{"compound": "P213 CoSi(110) on F-43m BP(110)", "method": "r²SCAN+rVV10 with HSE06 band edges", "remark": "this method failed a lab check: a barrier's change between two metals on one substrate", "n-SBH [eV]": 1.35, "p-SBH [eV]": 0.605}
{"compound": "amorphous Hf0.6Ti0.4O2 on GaN", "method": "r2SCAN meta-GGA", "remark": "a learned potential made the glass", "ρ (insulator) [g/cc]": 6.73, "electronic contribution to the insulator's dielectric constant": 4.37}
{"compound": "InAlN (In fraction 0.0625)/AlN interface on a (10−10) In0.0625Al0.9375N substrate", "method": "HSE06+SOC", "remark": "this method failed a lab check: barrier for holes", "VBO (first layer − the second layer) [eV]": 0.170}
{"compound": "cubic Ag2O (110) covered by fluorite CaF2 (110)", "method": "r²SCAN+rVV10", "ideal work of separation (W_sep) [J/m²]": 0.999, "shortest interatomic distance across the interface [Å]": 2.33, "interfacial dipole [eV]": -0.222}